Simulation summary

tetragonal Rb2AsOF5 (space group I4mm, No. 107), -1% biaxial strain in the (110) plane by vdW-DF2 => atomic volume 18.1 A^3/atom
triclinic RbCdIrBr5Cl (space group P1, No. 1) by LAK => theoretical E_g 2.47 eV
tetragonal SrGeP2 (space group I-42d, No. 122) by vdW-DF-C09 => electron effective mass m* 0.38 m_e
VAlO2 (space group R-3m) by DFT (LDA) => density of states within about 0.2 eV of the Fermi energy 0.523 states/eV per atom, average electron speed at the Fermi level 2.954 10⁵ m/s